First-principles data

When ZrCl4 adsorbed on α-cristobalite SiO2(101) with 4.9 × 10¹⁴ single silanols per cm² (molecular adsorption, coverage 0.61 nm⁻²) is calculated with ωB97M-V//r2SCAN+rVV10 (remark: the same calculation in r2SCAN+rVV10 missed its lab check), the electronic adsorption energy ΔE_ads, exothermic negative is -1.15 eV.
When interstitial molybdenum (Mo_{i}) in c-Si (charge +1, spin 1/2, about C3v symmetry, nucleus: Si with 4 Si at 2.35 to 2.36 Å, 4.52 Å from the atom with the most spin, mean of 3 alike) is calculated with HSE06 (remark: sensitive to the k-mesh; the isotropic part lacks core polarization), the smallest-magnitude principal value of the ²⁹Si hyperfine tensor is -5.04 MHz, the middle principal silicon-29 HFC value by magnitude is -5.07 MHz and the ²⁹Si principal hyperfine coupling constant of largest magnitude is -5.95 MHz.
When fluorine substituting for oxygen (FO) in ordered Hf0.5Zr0.5O2 (Pc, #7) (polar orthorhombic phase, Hf and Zr in alternate (001) planes, charge -1, on the O site with 2 Zr at 2.03 to 2.16 Å and 1 Hf at 2.13 Å, atom: Zr with 6 O at 2.09 to 2.51 Å and 1 F at 2.21 Å, 2.2 Å from the defect) is calculated with HSE06 ΔSCF on r2SCAN geometries (remark: such values missed their lab check, which had only other elements), the Zr 3d BE shift vs. pristine crystal is -2.10 eV.
We ran r2SCAN+rVV10 on a slab model of the orthorhombic Pca21 ZrO2 (011) surface (free-standing, 8 cation layers) (polar axis: c, adsorbed H2O: 2 per face, cell area: 38 Å²) (remark: not checked against measurements; it may have no barrier to the lower form; only metastable) and found that its interlayer relaxation between cation layers 7 and 8 relative to the bulk (numbered from the positive polar surface) is -8.8 %.
When an O atom (bonded to 2 In and 2 Zn; 3.42 Å from the defect) at an O vacancy holding one H (charge -1; as H on metal; the missing O was bonded to 2 In and 2 Zn; nearest metals In at 1.6 Å, In at 1.9 Å, In at 2.5 Å, Zn at 2.5 Å and Zn at 2.8 Å) in amorphous In-Ga-Zn-O (In:Ga:Zn = 5:1:6) is calculated with HSE06 on r2SCAN geometries (remark: such values missed their lab check; a learned potential made the glass; it may ionize in a larger cell; metals trap two of the electrons, and in HSE06 such forms are almost never as stable as charge +1; includes a lasting rearrangement of the glass), the nuclear quadrupole coupling constant C_Q of ¹⁷O is 3.96 MHz.
When an O atom (of a hydroxyl; neighbours In at 2.18 Å (which has 6 O), In at 2.21 Å (6 O); H at 0.980 Å; 0.98 Å from the defect) at interstitial H (charge -1; as a hydroxyl; nearest metals In at 2.3 Å, Zn at 2.4 Å, In at 2.6 Å, In at 2.7 Å and In at 3.4 Å) in amorphous In-Ga-Zn oxide (In:Ga:Zn = 4:1:1) is calculated with r²SCAN (remark: such values missed their lab check; a learned potential made the glass; it may ionize in a larger cell; metals trap two of the electrons, and in HSE06 such forms are almost never as stable as charge +1; includes a lasting rearrangement of the glass), the nuclear quadrupole coupling constant C_Q of ¹⁷O is -5.62 MHz and the asymmetry parameter of the nuclear quadrupole interaction is 0.69.
We ran r2SCAN on r2SCAN+rVV10 geometries on the reaction Si-H + HF → Si-F + H2 of one molecule with one Si-H bond in silicon-rich hydrogenated amorphous silicon nitride (SiN:H) with 13% H (modelled as Si52N56H16) (at one 1.49 Å bond picked for a low product, with the attacked Si bonded to 1 H and 3 N, and the leaving H to 1 Si) (remark: the same calculation in r2SCAN+rVV10 missed its lab check on reaction energies; the glass is a bond-switching model) and found that its reaction energy (relative to the gas-phase molecule and pristine glass, by-product in the gas phase, negative if exothermic) is -1.57 eV.
We ran r²SCAN on an O atom (bonded to 1 Ga and 3 Zn; 2.90 Å from the defect) at interstitial H (charge -1; as H on metal; nearest metals Ga at 1.6 Å, Ga at 2.2 Å, Ga at 3.0 Å, Zn at 3.1 Å and Zn at 3.3 Å) in amorphous Ga-Zn oxide (Ga:Zn = 1:1) (remark: such values missed their lab check; a learned potential made the glass; usually not the lowest form at this charge) and found that its nuclear quadrupole coupling constant C_Q of ¹⁷O is 2.71 MHz and its asymmetry parameter of the nuclear quadrupole interaction is 0.81.
When an ordered monolayer of the phosphonic acid C10H6F17O3P (R-PO(OH)2 → RPO3* + H2, R = 1H,1H,2H,2H-perfluorodecyl) on bare Ru(0001) is calculated with rev-vdW-DF2 (remark: not checked against measurements; a small difference, which magnifies errors), the reaction energy ΔEr per molecule inserted into the monolayer (from 2.27 to 2.65 molecules/nm², negative if downhill) is -3.9 eV and the reaction energy ΔEr per molecule inserted into the monolayer (from 2.65 to 3.17 molecules/nm², negative if downhill) is -2.9 eV.
When the reaction AlH3(N(CH3)3)* → AlH2(N(CH3)3)* + H* on Al-terminated θ-CuAl2(001) precovered with 2.2 dmap per nm² (1.83 nm² cell, dmap: 1-dimethylamino-2-propoxide) is calculated with harmonic transition-state theory on r2SCAN+rVV10//rev-vdW-DF2 (remark: the same calculation in rev-vdW-DF2 missed its lab check on clean surfaces' barriers; the surface itself rearranges; the saddle has no imaginary mode on a rigid slab; may be too fast, as any rise to the separated fragments isn't counted), the 200 °C forward rate constant, log10(k/s⁻¹) is 6.3, the 300 °C forward rate constant, log10(k/s⁻¹) is 7.5 and the 400 °C forward rate constant, log10(k/s⁻¹) is 8.3.
When the initial uptake of MoCl5 after the inhibitor 3-hexyne (100 Pa; a full layer wherever it stays) on bare Mo(110) surface versus the β-Si3N4(0001) surface with 6.0 OH per nm² and 6.0 NH per nm² (precursor partial pressure 10 Pa) is calculated with transition-state theory on rev-vdW-DF2//r2SCAN+rVV10 (no better than guessing on published processes) (remark: this method missed its lab check on sticking probabilities; first steps on ideal surfaces, not a film's selectivity; the limits are for a further step that takes 1 s or no time; the slab has a lower form; this approach missed its lab check on selectivity; uptake on Mo(110) is rough; uptake on hydroxylated Si3N4 may be too high), the lower limit of lg of the ratio of uptake rates, Mo(110) over hydroxylated Si3N4, at 250 °C is 3.5, the lower limit of lg of the ratio of uptake rates, Mo(110) over hydroxylated Si3N4, at 400 °C is -0.3, the lower limit of lg of the ratio of uptake rates, Mo(110) over hydroxylated Si3N4, at 550 °C is -2.8, the upper limit of log10 of the uptake rate on Mo(110) over that on hydroxylated Si3N4 at 250 °C is 6.3, the upper limit of log10 of the uptake rate on Mo(110) over that on hydroxylated Si3N4 at 400 °C is 5.2 and the upper limit of log10 of the uptake rate on Mo(110) over that on hydroxylated Si3N4 at 550 °C is 4.3.
We ran r2SCAN+rVV10 on the reaction WF6 → WF5* + F* (dissociative adsorption) on clean (110) surface of Mo (surface supercell of 1.12 nm²) (remark: other bonds change too; the saddle covers only a later part of the step) and found that its transition-state Bader charge of the reacting Mo atom is 0.20 e, its transition-state Bader charge of the reacting W atom is 2.16 e and its transition-state Bader charge of the reacting F atom is -0.72 e.
When an O atom (bonded to 1 In, 1 Ga and 1 Zn; to 1 In, 1 Ga and 2 Zn without the defect; 1.49 Å from the defect) at an O vacancy holding one H (charge +1; as H on metal; the missing O was bonded to 2 In and 1 Ga; nearest metals Ga at 1.9 Å, In at 2.4 Å, In at 2.9 Å, Zn at 3.3 Å and Zn at 4.0 Å) in low-density amorphous structure of InGaZnO4 at 4.75 grams per cubic centimetre is calculated with r²SCAN (remark: such values missed their lab check; a learned potential made the glass), the nuclear quadrupole coupling constant C_Q of ¹⁷O is 4.80 MHz and the asymmetry parameter of the nuclear quadrupole interaction is 0.77.
We ran r²SCAN on a hafnium interstitial (Hf_{i}) in Hf2 Si1 (I4/mcm, #140) (remark: another form has nearly the same energy) and found that its defect relaxation volume (192-site supercell) is 26.5 Å^3 and its separation between the defect atom and its nearest Hf neighbour is 2.42 Å.
When the etch step (*GeH)(*Si)2SiH + H2O(g) → (*Si)2SiH(OH) + *GeH2 (H2O breaking the Si-Ge dimer bond) on Si0.5Ge0.5(100)-(2×1), with one H on each dimer atom (at the Si that starts bonded to H at 1.49, Si at 2.35, Si at 2.36 and Ge at 2.46 Å, whose 2.46 Å bond breaks, 1.22 nm² cell) is calculated with HSE06-D3(BJ)//r2SCAN+rVV10 with a ωB97M-V cluster correction (remark: not checked against measurements; one random arrangement of the alloy), the binding energy of the reactant to the surface (negative if bound) is -0.19 eV and the ΔE_rxn from isolated reactants to product is -0.77 eV.
When the face-centred cubic Rh(111) contact with a 2-atomic-layer hexagonal close-packed Ru(0001) interlayer (lowest layer first, largest strain 0.4%, close-packed atomic rows parallel, two aligned leads) is calculated with r²SCAN (remark: an idealized interface), the out-of-plane separation Δz between adjacent Ru and upper Rh layers is 2.16 Å and the minimum interatomic distance d(Ru–Rh) from the Ru to the upper Rh is 2.66 Å.
We ran HSE06 + transition-state theory with a kT/h prefactor on an N dangling bond (backed by three Ga) near the interface of Si3N4 on the polar faces of GaN (1.0 Å into the GaN from interface 2, the N face, (000-1), of GaN against Si3N4, total charge 0, reaction: among the atoms of N• + H2, a step that breaks N-Si and forms N-H and Si-N) (remark: one path at one site in one model; a more direct path may be much lower; the dangling bond's spin starts on another atom; not checked against measurements) and found that its log10 of the zero-point-energy-corrected forward reaction frequency in Hz (s⁻¹) at 125 °C is -0.1 and its log10 of the zero-point-energy-corrected forward reaction frequency in Hz (s⁻¹) at 400 °C is 5.4.
When In1 La1 Ni2 (Pmma, #51) (r2SCAN-relaxed structure, b < a < c) is calculated with PBEsol + Boltzmann transport with a constant relaxation time (remark: the same calculation in r2SCAN missed its lab check on Hall coefficients for a constant mean free path), the 295 K ordinary Hall coeff. (low field, B along a, − for electrons, + for holes) is 1.79 ×10⁻¹⁰ m³/C, the normal Hall coefficient at 295 K (low field along b, negative for n-type conduction) is -5.64 ×10⁻¹⁰ m³/C, the RH (ordinary, B → 0, B ∥ c, T = 295 K, negative if electron-like) is -0.225 ×10⁻¹⁰ m³/C and the ordinary ⟨RH⟩ (295 K, B → 0, orientation average) is -1.36 ×10⁻¹⁰ m³/C.
When the reaction MoH2Cp2* → MoH2(Cp)* + (Cp)* on Si-terminated tetragonal MoSi2(112) is calculated with harmonic transition-state theory on optB88-vdW//rev-vdW-DF2 (remark: the same calculation in rev-vdW-DF2 missed its lab check on barriers; the surface itself rearranges; DFT didn't follow the whole path), the log₁₀(k_−1/s⁻¹), reverse step, per site with θ = 1 for each reacting adsorbate, T = 300 °C is -7.1.
We ran r²SCAN on a Zn atom (bonded to 5 O; 3.81 Å from the defect) at interstitial H (charge +1; as a hydroxyl; nearest metals Ga at 2.4 Å, Zn at 2.4 Å, Zn at 2.6 Å, Ga at 3.2 Å and Zn at 3.4 Å) in amorphous In-Ga-Zn-O (In:Ga:Zn = 1:3:6) (remark: not checked against measurements; a learned potential made the glass; without the cell's charged background, about 0.2 eV higher per unit of positive charge; with the core hole its sign may differ) and found that its initial-state ΔBE(Zn 1s) vs. the Zn mean in the defect-free film is 0.09 eV and its initial-state chemical shift of the Zn 1s XPS binding energy from the same atom's defect-free value is 0.07 eV.
When an isolated pair of neutral Cu and Hf atoms (lowest electronic state found, relative to the separate atoms) is calculated with scalar-relativistic r2SCAN (remark: not checked against measurements), the two-body interaction energy at 0.35 Å separation is 7437.0 eV, the two-body interaction energy at 0.4 Å separation is 4997.5 eV, the two-body interaction energy at 0.45 Å separation is 3476.2 eV, the two-body interaction energy at 0.5 Å separation is 2486.0 eV, the two-body interaction energy at 0.6 Å separation is 1328.7 eV and the two-body interaction energy at 0.7 Å separation is 719.2 eV.
We ran r2SCAN+rVV10 on one Cr atom on free-standing monolayer 1T-TiS2 with one S vacancy in the upper face (at the transition state for passing through) and found that its sheet distortion energy (E_dist) is 2.70 eV.
When a Ga atom (with a share of the trapped electrons; neighbours O at 1.85, 1.89 and 1.95 Å; nearest metal Ga at 2.54 Å; 2.38 Å from the defect) at interstitial H (charge -1; as a hydroxyl; nearest metals Ga at 2.4 Å, In at 2.7 Å, In at 2.8 Å, Ga at 3.1 Å and Zn at 3.4 Å) in amorphous In-Ga-Zn oxide (In:Ga:Zn = 1:3:2) is calculated with LAK ΔSCF on r2SCAN geometries (remark: not checked against measurements; a learned potential made the glass; metals trap two of the electrons, and in HSE06 such forms are almost never as stable as charge +1; without the cell's charged background, about 0.2 eV higher per unit of positive charge), the ΔBE(Ga 2p) relative to the Ga mean in the defect-free film is -0.51 eV.
We ran HSE06 on an adatom of Hf on free-standing monolayer InSe (remark: the same atoms are lower as another defect; not checked against measurements) and found that its neutral defect formation energy (hcp hafnium reference) is 2.02 eV.